First-principles data

PBE+D3(BJ) run on Si3Ge3N8 (R-3m) (remark: doubtful: it includes the strain energy of another functional's geometry) finished: ΔH_mix relative to Si3N4 (Fd-3m) and Ge3N4 (Fd-3m) = -21.75 meV per atom